First-principles data

At the r²SCAN level, a Ga atom (bonded to 4 O; 4.00 Å from the defect) at interstitial H (charge +1; as a hydroxyl; nearest metals Ga at 2.4 Å, Ga at 2.5 Å, Ga at 3.0 Å, Ga at 3.1 Å and Ga at 3.2 Å) in a-Ga$_2$O$_3$ (remark: such values missed their lab check; a learned potential made the glass) shows a ⁷¹Ga quadrupolar coupling constant C_Q of 17.6 MHz and a η (EFG) of 0.41.

At the r²SCAN level, a Ga atom (bonded to 5 O; 3.98 Å from the defect) at an O vacancy (charge +2; the missing O was bonded to 4 In; nearest metals In at 2.2 Å, In at 2.3 Å, In at 2.3 Å, In at 2.5 Å and In at 3.6 Å) in amorphous ternary oxide containing indium and gallium in a mole ratio of 2 to 1 (remark: such values missed their lab check; a learned potential made the glass) shows a ⁷¹Ga quadrupolar coupling constant C_Q of 9.5 MHz and a η (EFG) of 0.42.

At the LAK on r2SCAN geometries level, a Ga atom (bonded to 4 O at 1.82 to 1.96 Å) in a-InGaZnO (In:Ga:Zn = 1:3:6) (pristine, quenched model 6) (remark: such values missed their lab check; a learned potential made the glass) shows a ⁷¹Ga quadrupolar coupling constant C_Q of 18.9 MHz.

At the LAK on r2SCAN geometries level, a Ga atom (bonded to 4 O; 3.81 Å from the defect) at an O vacancy holding two H (charge +2; as one H on metal and a hydroxyl; the missing O was bonded to 1 Ga and 2 Zn; nearest metals Ga at 1.9 Å, Zn at 2.0 Å, Zn at 2.5 Å, Ga at 3.3 Å and Zn at 3.4 Å) in a-InGaZnO (In:Ga:Zn = 1:1:2) (remark: such values missed their lab check; a learned potential made the glass) shows a ⁷¹Ga quadrupolar coupling constant C_Q of 10.0 MHz.